Computed values

According to ωB97M-V without VV10//ωB97X-D3(BJ), gaseous YCl3(AsH3) (name: (arsine)trichloroyttrium) has a permanent dipole moment (PDM) of 3.49 D. According to scalar-relativistic LDA, an isolated pair of neutral V and Ta atoms (lowest electronic state found, head-on collision, by centre-of-mass energy) (remark: not checked against measurements; lacks spin-orbit coupling, which matters here) has a closest-approach distance at 1 eV of 1.516 Å, a closest-approach distance at 3 eV of 1.475 Å, a closest-approach distance at 10 eV of 1.377 Å, a closest-approach distance at 30 eV of 1.233 Å and a closest-approach distance at 100 eV of 1.028 Å. At the DFT-LDA level, anatase TiO2 with 2 Al for Ti and 2 Sb for Ti in 8 formula units (lowest arrangement found, stress-free, space group C2/m, the ideal anatase cell's axes a ≤ b, single domain at 0 K and fixed strain) (remark: the same calculation in r2SCAN+rVV10 missed its lab check) shows a ⟨εs⟩ of 21.1, an εa(0) of 22.3, a static permittivity εb of 28.0 and a static εr along c of 13.2. At the optB88-vdW//r2SCAN+rVV10 level, the reaction TiBr4 → TiBr3* + Br* on Cu(111) (clean surface) (0.88 nm² cell) (remark: not checked against measurements) shows a reaction energy before product desorption, relative to the separated reactants of -1.38 eV. According to B2GP-PLYP-D3(BJ)//ωB97X-D3(BJ), the gas-phase dissociative ionization e⁻ + ZnEt(NHMe) → ZnEt + NHMe⁺ (rearranged) + 2 e⁻ (remark: not checked against measurements) has a thermochemical threshold at 0 K of 9.12 eV. According to ωB97M-V/SMD//B3LYP-D4, the aqueous oxidation of the Ge-Ge bond of GeF3-GeH3 (a cluster model of germanium) by HO2⁻ (3 further explicit waters, etchant at 1 mol/L, multistep oxidation) (remark: this method missed its lab check) has an electronic energy of the fourth transition state relative to the separated reactants (2 H transfers) of -44.4 kJ/mol, an E_rel of intermediate 4 (adduct, electronic energy, zero at isolated reactants) of -50.8 kJ mol⁻¹, an electronic energy of the 5th intermediate (adduct) minus the sum of the electronic energies of the isolated reactants of -55.2 kJ mol⁻¹, an electronic energy of the sixth transition state relative to the separated reactants (Ge-O forms, Ge-Ge breaks and Ge-O breaks) of -38.5 kJ/mol, an electronic energy of the sixth intermediate relative to the separated reactants (with the bond broken and nothing in its place) of -133.6 kJ/mol and an electronic energy of the post-reaction complex with respect to the separated reactants of -502.3 kJ mol⁻¹. At the r2SCAN+rVV10 level, one N2 molecule in amorphous SiO2 (at one cell's bottleneck, in a ring of 8 Si and 8 O atoms, centred 2.04 Å from the nearest atom of the undisturbed glass, closest contact N to O 2.59 Å, at the transition state) (remark: a learned potential made the glass) shows a sum of the net Bader charges of the molecule's atoms of -0.02 e, a molecular bond length of 1.111 Å, a maximum host-atom displacement of 0.57 Å and an energy cost of deforming the glass of 0.53 eV. At the r2SCAN+rVV10 level, GaN:Ge with compensating cation vacancies, layered hexagonal with the layers fixed flat, cation-site fractions 6.25% Ge and 2.08% vacant (stress-free, one quasi-random Ga44Ge3N48 cell) (remark: not checked against measurements) shows a relative energy (wurtzite phase = 0) of 451.7 meV per formula unit. At the rev-vdW-DF2 level, Rh(211): BH2OC(CF3)(CHC(CF3)(O))* -> BHOC(CF3)(CHC(CF3)(O))* + H* shows a B-H separation at the saddle point for the dissociating bond of 1.75 Å, a rigid-slab imaginary frequency at the first-order saddle point, given as a positive number of 248 cm-1, a transition-state net Bader charge of the adsorbate of -0.53 e and a zero-point vibrational energy correction to the forward reaction barrier of -0.02 eV. According to RPBE on rescaled r2SCAN geometries, an unsupported nanowire of diameter 0.43 nm with its axis along [100], made of RhSi (Pnma, #62) (6 atoms per repeat, as Rh3Si3) (remark: not checked against measurements; partly reconstructed from the ideal cut) has an excess energy with respect to bulk at 0 K of 1.312 eV per atom and an excess energy normalized by the nominal surface area at 0 K of 1.63 J/m2. According to B3LYP-D4/C-PCM, the aqueous cleavage of the Si-N bond of Si(NH2)2F-NHSiH3 (a cluster model of silicon nitride) by HF2⁻ (no further explicit waters, etchant at 1 mol/L, associative path) (remark: this method missed its lab check; probably overstates the barrier, as another protonated group would leave first; with so few waters the separated reactants lie too high, so the etchant seems too reactive; ωB97M-V's Si-N barriers are far below those from measured etch rates) has a G(top) − G(bottom) at 25 °C for the two points that set the ωB97M-V barrier of 61.8 kJ mol⁻¹. At the LAK on r2SCAN geometries level, an O atom (bonded to 1 In, 1 Ga and 1 Zn; 3.42 Å from the defect) at an O vacancy holding one H (charge +1; as H on metal; the missing O was bonded to 2 Ga and 1 Zn; nearest metals Ga at 1.8 Å, Ga at 1.9 Å, Zn at 2.6 Å, Zn at 3.0 Å and Zn at 3.2 Å) in low-density a-InGaZnO4 (ρ = 5.24 g/cm³) (remark: such values missed their lab check; a learned potential made the glass) shows an oxygen-17 quadrupolar coupling C_Q of 4.95 MHz. According to r2SCAN+rVV10, polar o-ZrO2 with 6.25% of the cations replaced by Ce ((001) film at -3% biaxial strain, one quasi-random Zr30Ce2O64 cell, single domain, axis 1 the long one and 3 along the polarization as counted from fluorite) (remark: not checked against measurements) has an elastic stiffness coefficient c11 (Voigt notation) of 454 GPa, an elastic stiffness coefficient c22 (Voigt notation) of 382 GPa, an elastic stiffness coefficient c33 (Voigt notation) of 414 GPa, an elastic stiffness coefficient c23 (Voigt notation) of 160 GPa, an elastic stiffness coefficient c13 (Voigt notation) of 150 GPa and an elastic stiffness coefficient c12 (Voigt notation) of 216 GPa. At the r2SCAN molecular dynamics level, the recoil ejection of H from the surface of initially clean W(110) with 3.5 H atoms added per nm² (kick along the outward normal to the H atom, which has 3 H-W bonds to the surface and is outermost, 0.85 nm² cell at 0 K, one trajectory after a recoil of 3.352 eV) shows a largest force drawing H back toward the surface of 2.08 eV/Å, an upward displacement of the H atom at maximum force of 0.98 Å, an outgoing angle θ_out measured from the normal as the H gets clear of the surface of 26 degrees, a kinetic energy of H parallel to the surface at the moment of escape of 0.04 eV, a lattice kinetic energy as the departing H atom clears the slab of 0.01 eV and a max. displacement in the slab as the H gets clear of 0.02 Å. At the r2SCAN+rVV10 level, a Pca2_1 HfO2 (001) slab in vacuum (5 cation layers) (polar axis c, bare, faces named by its polarization as cut) (remark: not checked against measurements; the film left that phase as it relaxed, and what it became depends on the search) shows an average bond length in cation layer 1 from the positive polar surface of 2.048 Å, an average bond length in cation layer 2 from the positive polar surface of 2.105 Å, an average bond length in cation layer 3 from the positive polar surface of 2.112 Å, an average bond length in cation layer 4 from the positive polar surface of 2.085 Å and an average bond length in cation layer 5 from the positive polar surface of 2.033 Å. According to r2SCAN+rVV10, the etch step (*Si)SiCl3 + *Si-Cl → *Si-*Si + SiCl4(g), where the two that stay were already bonded before the step (SiCl4 leaving, with a neighbour's Cl; once the site has reacted with 2 HCl) on mono-Cl-terminated Si(111), one Cl per top-layer Si (1.15 nm² cell) (remark: not checked against measurements; includes the strain of a crowded layer) has a ΔE to separated products, best site found of -0.15 eV and a reaction energy excluding product desorption of -0.54 eV. At the PBE0-D3(BJ)//ωB97X-D3(BJ) level, the gas-phase DEA reaction SeF6 + e⁻ → SeF5 + F⁻ (remark: not checked against measurements) shows a thermochemical threshold at 0 K of 0.26 eV. According to ωB97X-D3(BJ), an intermediate of the gas-phase ligand exchange InF3 + AlCl3 → InClF2 + AlCl2F (singlet, with both the old and the new bonds) has an Al-F bond distance (bond that forms during the reaction) of 1.76 Å and a bond order (Mayer) of the Al–F bond formed on going from reactants to products of 0.75. At the harmonic transition-state theory on r2SCAN+rVV10//rev-vdW-DF2 level, the reaction CH3CCCCH2* → CH2CCCCH2* + H* on Ru/Si-terminated CsCl-type RuSi(110) (remark: the same calculation in rev-vdW-DF2 missed its lab check on barriers) shows a log10 of the forward rate constant in s⁻¹ at 200 °C of 5.7, a log10 of the forward rate constant in s⁻¹ at 300 °C of 6.9, a log10 of the forward rate constant in s⁻¹ at 400 °C of 7.8 and a log10 of the backward rate constant in site⁻¹ s⁻¹ at 300 °C and unit coverages of 7.9. At the r2SCAN+rVV10 level, sphalerite-structure GaN:(Ca,Si) with 12.5 at.% Ca and 12.5 at.% Si relative to all cations (stress-free, one quasi-random Ga36Ca6Si6N48 cell) (remark: not checked against measurements) shows a relative energy (wurtzite phase = 0) of -4.1 meV per formula unit. At the r2SCAN+rVV10 level, scandium-doped wurtzite AlN (25% of cation sites) ((0001) film at +3% biaxial strain, one quasi-random Al36Sc12N48 cell, lowest unconstrained path found for polarization reversal in 48 formula units) (remark: not checked against measurements) shows a switching barrier Eb of 55.7 meV per formula unit. At the optB88-vdW//rev-vdW-DF2 level, NiCp(NO) adsorbed on Al/Ni-terminated NiAl(110) (remark: the same calculation in rev-vdW-DF2 missed its lab check) shows an Ead (negative = bound) of -2.23 eV and a formation energy relative to Ni(s), CH4(g), NH3(g), H2O(g) and H2(g) of 6.89 eV. At the r²SCAN level, an extra F atom in amorphous Ta4N5 (mean over cells, most stable site half filled in equilibrium with ideal F2 gas) (remark: not checked against measurements; a most stable site has a host atom moved to another place, and a lower one may have been missed; a learned potential made the glass) shows a log₁₀(P_gas/1 bar) at T = 25 °C of -141.3, a log₁₀(P_gas/1 bar) at T = 100 °C of -111.2 and a log₁₀(P_gas/1 bar) at T = 400 °C of -57.9. According to harmonic transition-state theory on RPBE//rev-vdW-DF2, the reaction SiI2* → SiI* + I* on Ni/Si-terminated NiSi(010) (axes b < a < c) has a log10 of the forward rate constant in s⁻¹ at 200 °C of 10.7, a log10 of the forward rate constant in s⁻¹ at 300 °C of 11.0, a log10 of the forward rate constant in s⁻¹ at 400 °C of 11.3, a log10 of the backward rate constant in site⁻¹ s⁻¹ at 300 °C and unit coverages of 7.2 and a log10 γ at 300 °C, γ = reaction probability per gas-surface collision of 0.0. According to HSE, a W-on-La substitution in hexagonal La2O3 (P-3m1, #164) (remark: spin-orbit coupling matters here, and is left out; less sure for a partly filled d or f shell; r2SCAN misplaces the host's 4f levels; the host's gap may be too narrow) has an ε(3+/2+) − Ev of 3.31 eV, an Ec − ε(3+/2+) of 1.96 eV, an ε(2+/0) − Ev of 3.69 eV, an Ec − ε(2+/0) of 1.58 eV, an ε(0/−) − Ev of 4.28 eV and an Ec − ε(0/−) of 0.99 eV. At the r2SCAN-D4//ωB97X-D3(BJ) level, gaseous HfBr(NMe2) (name: bromo(dimethylamido)hafnium) (remark: the spin-orbit correction may lower a closed shell slightly too much) shows a triplet energy relative to the singlet (without ZPE) of 0.27 eV. According to transition-state theory on CCSD(T)//PBE0-D3(BJ), the gas-phase reaction SiMe3(iBu) → SiHMe3 + Me2C=CH2 (remark: not checked against measurements) has a log10(k∞/s⁻¹) at 200 °C of -25.1, a log10(k∞/s⁻¹) at 300 °C of -18.5 and a log10(k∞/s⁻¹) at 400 °C of -13.8. At the r2SCAN+rVV10 level, the etch step (*N)2(*NH)SiF + SF4(g) → (*N)2SiF2 + *NH(SF3) (SF4 breaking the Si-N back bond (to *NH)) on β-Si3N4(0001) with surface densities of 6.0 NH2/nm² and 6.0 NH/nm² (1.50 nm² cell) shows a new silicon–fluorine bond length in the product of 1.67 Å and a new nitrogen–sulfur bond length in the product of 1.61 Å. At the LDA on r2SCAN+rVV10 geometries level, a Pca2_1 HfO2 (001) slab in vacuum (6 cation layers) (polar axis c, 1×2 cell, with 2 × (OH⁻ added on the positive face and H⁺ added on the negative face), doped with 1 Y for Hf and 1 interstitial H per 52 Å² cell, dopants in the outermost cation layer at the polarization's negative face) (remark: the same calculation in r2SCAN+rVV10 missed its lab check; includes a lasting rearrangement of the host with the dopants in the middle) shows an energy change on moving Y from the middle of the film to this layer (negative if favorable) of -1.629 eV per Y. At the harmonic transition-state theory on optB88-vdW//rev-vdW-DF2 level, the reaction AlBr2* → AlBr* + Br* on Al-terminated Al3Ta(110) (remark: the same calculation in rev-vdW-DF2 missed its lab check on barriers) shows a log10 of the forward rate constant in s⁻¹ at 200 °C of 6.3, a log10 of the forward rate constant in s⁻¹ at 300 °C of 7.4 and a log10 of the forward rate constant in s⁻¹ at 400 °C of 8.1. According to DD-PBE0, O-vacancy defect in a-In-Ga-Zn-O of metal composition In:Ga:Zn = 2:1:3 (atomic) (162-atom sample no. 7, Fermi level at the conduction band minimum, against ½O2) (remark: a learned potential made the glass; not checked against measurements) has a ΔEf(min) + ΔEm(long-range) for charge state +2 of 4.36 eV. At the PBE0-D3(BJ)//ωB97X-D3(BJ) level, gaseous BH2(NEtMe) (name: (ethylmethylamino)borane) (remark: not checked against measurements) shows an adiabatic ionization energy of 8.88 eV.